Calculated properties

Ge<sub>7</sub>Si<sub>5</sub> (space group Cm) was studied in GLLB-SC, where its hole effective mass (harmonic mean over directions) equals 0.146 m_e.

ordered Mg<sub>0.25</sub>Zn<sub>0.75</sub>O (space group P3m1) (+1.6% strain applied along the [1-100] axis) was studied in WC, where its hole effective mass (harmonic mean over directions) equals 0.681 m_e.

Within LAK, scotlandite (lead sulphite) ((010)-plane biaxial strain: +0.75%) is found to have a hole effective mass (harmonic mean over directions) of 2.461 m_e.

Within DFT (LDA), GeLaNbO<sub>8</sub>Si (space group I-4m2) is found to have a hole effective mass (harmonic mean over directions) of 1.181 m_e.

Within rev-vdW-DF2, BGaN<sub>2</sub> (space group Pmm2) (same cell size and shape as AlBN<sub>2</sub>) (remark: doubtful) is found to have a hole effective mass (harmonic mean over directions) of 0.738 m_e.

ordered Ge<sub>0.5</sub>Si<sub>0.5</sub>O<sub>2</sub> (space group P2<sub>1</sub>/c) (+0.75% strain applied along the [001] axis) was studied in DFT-PBEsol, where its hole effective mass (harmonic mean over directions) equals 1.280 m_e, its strain energy equals 0.431 meV per atom and its σ<sub>uniaxial</sub> (tensile > 0) equals 2.371 GPa.

cadmium zinc selenide (Cd<sub>2</sub>ZnSe<sub>3</sub>) (space group I-4m2) ((001)-plane biaxial strain: +2%) was studied in DFT-PBE, where its hole effective mass (harmonic mean over directions) equals 0.164 m_e, its strain energy equals 3.034 meV per atom and its average in-plane stress (σ<sub>xx</sub> + σ<sub>yy</sub>)/2 (tensile > 0) equals 0.942 GPa.

calcium indium oxide (Ca<sub>2</sub>In<sub>2</sub>O<sub>5</sub>) (space group Pmm2) was studied in DFT-PBE (remark: doubtful), where its hole effective mass (harmonic mean over directions) equals 1.473 m_e.